crystal & system & functional & remark & segregation energy ΔE$_{seg}$ from a bulk Si substitutional site (negative if bound) [eV] \\
\hline
As substituting for Si at the Σ9 (221)[1-10] symmetric tilt grain boundary in diamond-cubic Si & substituting on the most open Si site, charge 0, one solute atom per 1.33 nm² & r2SCAN meta-GGA & not checked against measurements; a carrier is delocalized, so it depends on the cell's size & -0.10 \\